Simulation summary

compound & system & method & remark & calculated Δ(E$_{C}$ − E$_{V}$) on doping for the host-like band edges [eV] \\
\hline
fluorine-doped R3m InGaZnO$_{4}$ with a dopant concentration of 3.1×10²¹ cm⁻³ (6.25% of the oxygen sites) & crystal with Ga and Zn in separate layers, periodic array of neutral dopants, site beside 1 Ga and 3 Zn, at the undoped r2SCAN lattice, site symmetry 3m, no spin-orbit coupling & HSE06 on r2SCAN geometries & this method missed its lab check; another form is close in energy, and other methods may prefer it & -0.166 \\
SnO$_{2}$ (P42/mnm) doped on the O site at an atomic ratio F/(F+O) of 2.08% (1.1×10²¹ cm⁻³) & periodic array of neutral dopants, at the undoped r2SCAN lattice, no spin-orbit coupling & HSE06 on r2SCAN geometries & this method missed its lab check & -0.161 \\
heavily B-doped Si$_{3}$Ge (P-4m2) with 1.56% substitution on the Ge sublattice (1.9×10²⁰ cm⁻³) & ordered alloy, periodic array of neutral dopants, at the undoped r2SCAN lattice, no spin-orbit coupling & LAK on r2SCAN geometries & the same calculation in HSE06 missed its lab check & -0.001 \\
Fd-3m Si_(1−x)Sn_x with x = 0.781% (3.9×10²⁰ substitutional Sn atoms per cm³) & periodic array of neutral dopants, at the undoped r2SCAN lattice, no spin-orbit coupling & LAK on r2SCAN geometries & the same calculation in HSE06 missed its lab check & -0.024 \\
3C-SiC (F-43m) with N on 3.7% of the C sites (1.8×10²¹ cm⁻³) & periodic array of neutral dopants, at the undoped r2SCAN lattice, no spin-orbit coupling & DFT (r2SCAN) & the same calculation in HSE06 missed its lab check & -0.007 \\
InGaZnO4 (R3m) with Lu on 25% of the In sites (3.1×10²¹ cm⁻³) & crystal with Ga and Zn in separate layers, periodic array of neutral dopants, at the undoped r2SCAN lattice, no spin-orbit coupling & HSE06 on r2SCAN geometries & this method missed its lab check & 0.286 \\
Fd-3m Ge_(1−x)C_x with x = 1.85% (8.1×10²⁰ substitutional C atoms per cm³) & periodic array of neutral dopants, at the undoped r2SCAN lattice, no spin-orbit coupling, conduction band edge taken at L & LAK on r2SCAN geometries & the same calculation in HSE06 missed its lab check; other states lie between the host-like edges; the doped cell is a semimetal & -0.244 \\
3C-SiC (space group F-43m) doped with 3.0×10²¹ cm⁻³ Bi occupying 6.25% of the Si sites & periodic array of neutral dopants, at the undoped r2SCAN lattice, no spin-orbit coupling & LAK on r2SCAN geometries & the same calculation in HSE06 missed its lab check & -0.050 \\
3C-SiC (F-43m) with Sb on 6.25% of the C sites (3.0×10²¹ cm⁻³) & periodic array of neutral dopants, at the undoped r2SCAN lattice, no spin-orbit coupling & DFT (r2SCAN) & the same calculation in HSE06 missed its lab check & -0.858 \\
SiGe (F-43m) at 6.25% Al occupancy of the Ge site (1.5×10²¹ Al atoms per cm³) & ordered alloy, periodic array of neutral dopants, at the undoped r2SCAN lattice, no spin-orbit coupling & LAK on r2SCAN geometries & the same calculation in HSE06 missed its lab check & -0.075 \\
Ia-3 In$_{2}$O$_{3}$ containing 1.9×10²¹ Ta atoms/cm³ in place of 6.25% of the In atoms & periodic array of neutral dopants, site beside 6 O, at the undoped r2SCAN lattice, site symmetry 2, no spin-orbit coupling & TASK on r2SCAN geometries & the same calculation in HSE06 missed its lab check; another form is close in energy, and other methods may prefer it; its carriers just fill a band of the ordered array, and might be free in a random alloy & 0.072 \\
4H-SiC:In (P63mc, [In] = 1.0×10²¹ cm⁻³, 2.08% of C sites) & periodic array of neutral dopants, site beside 4 Si (hexagonal), at the undoped r2SCAN lattice, site symmetry 3m, no spin-orbit coupling & DFT (r2SCAN) & not checked against measurements; another form is close in energy, and other methods may prefer it & 0.194 \\
Fd-3m Si_(1−x)Ga_x with x = 1.85% (9.2×10²⁰ substitutional Ga atoms per cm³) & periodic array of neutral dopants, at the undoped r2SCAN lattice, no spin-orbit coupling & DFT (r2SCAN) & the same calculation in HSE06 missed its lab check & -0.104 \\
calcium-doped R3m InGaZnO$_{4}$ with a dopant concentration of 1.4×10²¹ cm⁻³ (11.1% of the zinc sites) & crystal with Ga and Zn in separate layers, periodic array of neutral dopants, at the undoped r2SCAN lattice, no spin-orbit coupling & HSE06 on r2SCAN geometries & this method missed its lab check & 0.151 \\
Ge (Fd-3m) with Al on 3.12% of the Ge sites (1.4×10²¹ cm⁻³) & periodic array of neutral dopants, at the undoped r2SCAN lattice, no spin-orbit coupling, conduction band edge taken at L & LAK on r2SCAN geometries & the same calculation in HSE06 missed its lab check & -0.008 \\
hafnium-doped R3m InGaZnO$_{4}$ with a dopant concentration of 3.1×10²¹ cm⁻³ (25% of the gallium sites) & crystal with Ga and Zn in separate layers, periodic array of neutral dopants, at the undoped r2SCAN lattice, no spin-orbit coupling & DFT (r2SCAN) & the same calculation in HSE06 missed its lab check & 0.178 \\
2H-MoS$_{2}$ (P63/mmc) substitutionally doped with vanadium to 7.7×10²⁰ cm⁻³ (4.17% of the molybdenum sites) & bulk layered crystal, periodic array of neutral dopants, at the undoped r2SCAN+rVV10 lattice, no spin-orbit coupling & r2SCAN on r2SCAN+rVV10 geometries & the same calculation in HSE06 missed its lab check & -0.046 \\
Sn-doped GaN (P63mc, 2.08% of Ga sites substituted, 9.2×10²⁰ cm⁻³) & periodic array of neutral dopants, at the undoped r2SCAN lattice, no spin-orbit coupling & HSE06 on r2SCAN geometries & this method missed its lab check & -0.181 \\
ZnO (P63mc) with H on 2.78% of the O sites (1.2×10²¹ cm⁻³) & periodic array of neutral dopants, at the undoped r2SCAN lattice, site symmetry 3m, no spin-orbit coupling & HSE06 on r2SCAN geometries & this method missed its lab check; another form is close in energy, and other methods may prefer it & 0.112 \\
2H-phase MoS$_{2}$ (P63/mmc) with 4.17% Nb-for-Mo substitution (dopant concentration 7.7×10²⁰ cm⁻³) & bulk layered crystal, periodic array of neutral dopants, at the undoped r2SCAN+rVV10 lattice, no spin-orbit coupling & r2SCAN on r2SCAN+rVV10 geometries & the same calculation in HSE06 missed its lab check & -0.042 \\
heavily Sn-doped Si$_{3}$Ge (P-4m2) with 3.12% substitution on the Ge sublattice (3.8×10²⁰ cm⁻³) & ordered alloy, periodic array of neutral dopants, at the undoped r2SCAN lattice, no spin-orbit coupling & TASK on r2SCAN geometries & the same calculation in HSE06 missed its lab check & -0.024 \\
InGaZnO4 (R3m) with Nb on 25% of the Ga sites (3.1×10²¹ cm⁻³) & crystal with Ga and Zn in separate layers, periodic array of neutral dopants, at the undoped r2SCAN lattice, site symmetry m, no spin-orbit coupling & TASK on r2SCAN geometries & the same calculation in HSE06 missed its lab check; another form is close in energy, and other methods may prefer it; its carriers are neither clearly free nor bound & 0.116 \\
Fd-3m Ge_(1−x)Bi_x with x = 0.463% (2.0×10²⁰ substitutional Bi atoms per cm³) & periodic array of neutral dopants, at the undoped r2SCAN lattice, no spin-orbit coupling, conduction band edge taken at L & TASK on r2SCAN geometries & the same calculation in HSE06 missed its lab check; the band edge that is followed isn't the host's outermost in this method & -0.023 \\
Ge (Fd-3m) with Sn on 0.463% of the Ge sites (2.0×10²⁰ cm⁻³) & periodic array of neutral dopants, at the undoped r2SCAN lattice, no spin-orbit coupling, conduction band edge taken at L & TASK on r2SCAN geometries & the same calculation in HSE06 missed its lab check; other states lie between the host-like edges; the band edge that is followed isn't the host's outermost in this method & -0.001 \\